Calculated properties

We ran rev-vdW-DF2//r2SCAN+rVV10 on tetrakis(dimethylamido)titanium adsorbed on bare W(110) surface (1.13 nm² cell) (remark: this method missed its lab check on desorption) and found that its molecular adsorption energy (negative if bound) is -3.28 eV.